Calculated properties

the polar Pca2₁ phase of HfO2 with 9.38 cat.% Y and 9.38 cat.% V (zero external stress, one special quasi-random Hf26Y3V3O64 cell, domain-wall-free switching with interchange of the spacer and polar layers) was studied in r²SCAN (remark: not checked against measurements; another path to the same state is lower), where its energy barrier to polarisation reversal, ΔEb equals 29.7 meV per formula unit.
Within r²SCAN+rVV10, Ce-doped polar orthorhombic Hf0.5Zr0.5O2 (Pca2₁) with Ce on 12.5% of cation sites ((111)-oriented film at -2% epitaxial strain, biaxial, one Hf14Zr14Ce4O64 special quasirandom structure, uniform switching through the t-phase) (remark: not checked against measurements) is found to have an energy barrier to polarisation reversal, ΔEb of 40.6 meV per formula unit, an energy of the switched state relative to the initial state, with the dopant sites unchanged of 12.2 meV per formula unit, a spontaneous polarization Ps (half the switched charge along c) of 52.0 μC cm⁻² and an OOP spontaneous polarization of 31.0 μC cm⁻².